Simulation summary

Within r2SCAN+rVV10, an O atom (bonded to Mo) of intact adsorbed MoO2Cl2 on bare (110) face of In0.5Ga0.5As (coverage 0.69 × 10¹⁴ cm⁻²) (remark: the alloy is an ordered stand-in) is found to have a r(O-Mo) of 1.67 angstrom and a height above the topmost non-hydrogen atom of the adsorbate-free surface of 2.3 angstrom.